Within r²SCAN, a neutral tin antisite on the germanium site (4-fold site) in La2Zn4SnGe3 [P-4m2, no. 115] (30-atom cell) is found to have a mean outward NN displacement Δr around the defect of 0.116 Å and a largest host-atom relaxation distance of 0.117 Å.
A neutral oxygen-site vacancy (site 2 of 3) in SrPbSn2O6 [Imm2, no. 44] (30-atom cell) was studied in HSE06, where its mean outward NN displacement Δr around the defect equals -0.078 Å and its largest host-atom relaxation distance equals 0.249 Å.
A neutral calcium-site vacancy (8-fold site) in Ca5Ga2Al [Fmmm, no. 69] (32-atom cell) was studied in r²SCAN, where its mean outward NN displacement Δr around the defect equals -0.048 Å and its largest host-atom relaxation distance equals 0.275 Å.
A neutral indium antisite on the cobalt site in Co2Ni2InSb [P-6m2, no. 187] (36-atom cell) was studied in PBEsol (remark: not the ground state), where its mean outward NN displacement Δr around the defect equals 0.030 Å and its largest host-atom relaxation distance equals 0.231 Å.